Relaxed structures from a DFT study of these cases:
- solid Fe(C13H12O) (C13H12O has SMILES [O-]C(CC[c-]1cccc1)=C1C=CC=C1); molecular crystal
- gaseous Fe(C13H12O) (C13H12O has SMILES [O-]C(CC[c-]1cccc1)=C1C=CC=C1)

They can include metastable forms, forms that only their symmetry keeps from distorting, and reference structures, such as a clean host or a free molecule. Many lattices were held, and may come from another functional.

The crystal (Fe(C13H12O)), relaxed in rev-vdW-DF2 with the lattice free:
{"group": "P2_1/c", "cell": {"a": 5.743, "b": 7.286, "c": 22.692, "beta": 93.11}, "sites": [["C", "4e", 0.0592, 0.0661, 0.3719], ["C", "4e", 0.066, 0.5842, 0.913], ["C", "4e", 0.1035, 0.2496, 0.7289], ["C", "4e", 0.1052, 0.124, 0.1806], ["C", "4e", 0.1584, 0.0996, 0.5624], ["C", "4e", 0.1698, 0.645, 0.1288], ["C", "4e", 0.2318, 0.0573, 0.0497], ["C", "4e", 0.2333, 0.2492, 0.5214], ["C", "4e", 0.3028, 0.5442, 0.088], ["C", "4e", 0.3287, 0.1654, 0.7364], ["C", "4e", 0.3374, 0.1276, 0.1584], ["C", "4e", 0.4105, 0.0553, 0.1016], ["C", "4e", 0.4741, 0.2412, 0.6935], ["Fe", "4e", 0.187, 0.1259, 0.6515], ["H", "4e", 0.0429, 0.5447, 0.3376], ["H", "4e", 0.046, 0.7193, 0.7453], ["H", "4e", 0.0559, 0.026, 0.0641], ["H", "4e", 0.1197, 0.2499, 0.4806], ["H", "4e", 0.2011, 0.1109, 0.3454], ["H", "4e", 0.2115, 0.6781, 0.9219], ["H", "4e", 0.234, 0.7416, 0.6563], ["H", "4e", 0.281, 0.545, 0.5169], ["H", "4e", 0.3469, 0.7023, 0.8141], ["H", "4e", 0.3789, 0.0593, 0.7684], ["H", "4e", 0.4111, 0.2199, 0.5077], ["H", "4e", 0.4847, 0.5687, 0.0791], ["O", "4e", 0.3828, 0.5148, 0.4053]]}

A free molecule (13 C, 1 Fe, 12 H and 1 O atoms), relaxed in rev-vdW-DF2:
27
pbc="F F F"
H -2.118 1.052 2.648
H -0.35 0.864 2.413
H -2.546 -0.902 1.172
H -1.52 -1.375 2.536
H 3.012 1.287 -0.93
H 1.374 1.036 -3.073
H 2.592 -2.08 -0.463
H 0.675 -2.312 -2.371
H 1.487 1.747 1.254
H -1.187 1.369 -2.213
H 1.4 -1.254 1.825
H -1.704 -1.63 -1.245
O -2.582 1.873 0.255
C -1.472 1.518 0.653
C -1.338 0.716 1.948
C -1.54 -0.78 1.606
C 1.928 1.38 -0.92
C 1.061 1.254 -2.054
C 1.528 -1.896 -0.329
C 0.516 -2.018 -1.336
C 1.121 1.619 0.238
C -0.283 1.438 -1.612
C 0.895 -1.466 0.883
C -0.74 -1.667 -0.741
C -0.263 1.656 -0.186
C -0.512 -1.312 0.635
Fe 0.566 -0.116 -0.595
